Crystal, Symmetry, Case, Method, Remark, Result, observed
HfTa3C3, R3m, "titanium-for-tantalum substitution (TiTa) (site 3 of 3), substituted fraction x = 1/12", HSE06, -, electronic DOS in a window of about ±0.4 eV centered on the Fermi energy 0.318 states/eV per atom, -
Co4SnSb12, Im-3, "neutral cobalt vacancy (VCo), vs. pure elements, 34 atoms/cell", r²SCAN+rVV10, doubtful, ΔEf 1.39 eV, -
Nb3CN2(110) surface, P21, film 8.8 angstroms in thickness, vdW-DF-cx, -, work function φ 3.37 eV, -
Ca2Au9Sn, C2/m, "Cd substituting for Au (6-fold site), 1 in 27", PET-OMAD-S (machine-learned potential), "doubtful: the cells may differ in a second way, such as a distortion that only some of them made, so their differences needn't come from the stated change", substitutional energy 0.25 eV, -
BaCaZn, -, "(100) film, about 14 Å thick (on the ordered crystal's own axes), with Sr for the outermost Ca", r2SCAN, -, electronic DOS in a window of about ±0.2 eV centered on the Fermi energy 0.938 states/eV per atom, -
hcp elemental barium(10-10) surface, -, film 11.3 angstroms in thickness, PBEsol, -, work function φ 2.46 eV, "Ba (Im-3m): work function 2.5 eV (approximate value, photoelectric)"
SrCoO2Br, Cmcm, "tellurium-for-bromine substitution (TeBr), substituted fraction x = 1/6", HSE06, doubtful: it includes the strain energy of another functional's geometry, substitutional energy 3.39 eV, -
FrMnSb, P4/nmm, "silicon-for-antimony substitution (SiSb), substituted fraction x = 1/8", HISS, -, calculated energy gap between occupied and unoccupied states 0.468 eV; total magnetization of the cell 1 μB; max. atomic spin moment ms 4.695 μB, -